{"formula": "CdNi4Y", "sg": "F-43m, No. 216", "xc": "PET-OMat-S (machine-learned potential)", "longitudinal speed of sound in a polycrystal [km/s]": 5.060, "transverse speed of sound in a polycrystal [km/s]": 2.733, "elastic Debye temperature [K]": 373.1}
{"formula": "MoOs3", "sg": "Pmmn, No. 59", "xc": "HSE06 hybrid DFT", "volume [Å³ per atom]": 14.2}
{"formula": "ordered Hf0.5Zr0.5Fe2", "sg": "P-3m1, No. 164", "case": "at the lattice parameters of HfTiFe4", "xc": "r2SCAN meta-GGA", "bulk modulus [GPa]": 184}
{"formula": "Ag2AsInTe4", "sg": "I-4, No. 82", "xc": "PBE0", "calculated smallest direct gap [eV]": 2.012}
{"formula": "CdPb4Te5", "sg": "I4/mmm, No. 139", "xc": "MACE-MPA-0 (machine-learned potential)", "bulk modulus [GPa]": 38}
{"formula": "TeSe3O8", "sg": "C2", "xc": "DFT (PBEsol)", "lattice constant a [Å]": 6.983, "lattice constant b [Å]": 6.822, "lattice constant c [Å]": 7.050, "density [g/cm³]": 4.873, "mean distance to the nearest neighbour [Å]": 1.754, "β of the conventional cell [°]": 91.86}
{"formula": "BaFS", "sg": "C2/m, No. 12", "xc": "GLLB-SC", "remark": "doubtful", "hole mass (harmonic mean over directions) [m_e]": 2.991}
{"formula": "AlV2", "sg": "Cmcm, No. 63", "xc": "HSEsol", "calculated band gap [eV]": 0.00}
{"formula": "ScSeY", "sg": "P4/nmm, No. 129", "case": "under biaxial strain of +1.6% in the (001) plane", "xc": "r2SCAN meta-GGA", "strain normal to the (001) plane [%]": -0.934}
{"formula": "BiIn", "sg": "P4/nmm, No. 129", "case": "(100) biaxial strain, ε_∥ = +4.5%, ε_⊥ = 0", "xc": "MACE-MPA-0 (machine-learned potential)", "lowest optical phonon at the zone centre (negative if imaginary) [cm⁻¹]": 37.45}
{"formula": "Cd6W", "sg": "Fm-3m, No. 225", "xc": "PET-OMAD-S (machine-learned potential)", "longitudinal speed of sound in a polycrystal [km/s]": 3.708, "transverse speed of sound in a polycrystal [km/s]": 1.937, "elastic Debye temperature [K]": 234.7}
{"formula": "Be3Zn3Se5Te", "sg": "P3m1", "xc": "DFT (PBEsol)", "volume [Å³ per atom]": 20.5}
{"formula": "AsLiNi", "sg": "F-43m, No. 216", "xc": "DFT (PBEsol)", "formation energy [eV per atom]": -0.37}
{"formula": "Al4SiC4", "sg": "P63mc", "case": "at 1.5 GPa", "xc": "GLLB-SC", "mean electron effective mass [electron masses]": 0.35}
{"formula": "CuF3Tl", "sg": "Pm-3m, No. 221", "xc": "r2SCAN meta-GGA", "formation energy [eV per atom]": -1.87}
{"formula": "As3SnZn2", "sg": "Cc, No. 9", "xc": "r2SCAN meta-GGA", "formation energy [eV per atom]": -0.19}
{"formula": "FeLuO6Sr2", "sg": "Fm-3m, No. 225", "xc": "HSE06 hybrid DFT", "calculated band gap [eV]": 1.81}
{"formula": "Fe4Co4SiGe3", "sg": "Cm", "xc": "PET-OMat-S (machine-learned potential)", "volume [Å³ per atom]": 11.7}
{"formula": "LaMoN3", "sg": "Ama2, No. 40", "xc": "DFT-LDA", "calculated smallest direct gap [eV]": 0.914}
{"formula": "Mn3Sn", "sg": "P63/mmc, No. 194", "xc": "HISS", "net magnetic moment [μB per atom]": 2.80}
{"formula": "CoInPd4", "sg": "Pm", "xc": "MACE-MPA-0 (machine-learned potential)", "bulk modulus [GPa]": 137}
{"formula": "CoPt6Sn", "sg": "P4/mmm, No. 123", "case": "(001) biaxial strain, ε_∥ = +2%, ε_⊥ = 0", "xc": "DFT (PBEsol)", "mean distance to the nearest neighbour [Å]": 2.754, "shortest distance from Co to its first shell of neighbours [Å]": 2.731, "longest distance from Co to its first shell of neighbours [Å]": 2.825}
{"formula": "Hf2In2MnS6", "sg": "C2/m, No. 12", "xc": "HSE06 hybrid DFT", "net magnetic moment [μB per atom]": 0.45}
{"formula": "Mn7Ni", "sg": "Pmmm, No. 47", "case": "(001) biaxial strain, ε_∥ = +4.5%, ε_⊥ = 0", "xc": "DFT (PBEsol)", "remark": "doubtful", "density of states within about 0.2 eV of the Fermi level [states/eV per atom]": 1.251, "spin polarisation near the Fermi level [%]": 5.10, "largest spin moment on one atom [μB]": 2.252, "energy relative to the unstrained cell [meV/atom]": 40.86, "mean in-plane stress, positive in tension [GPa]": 12.19}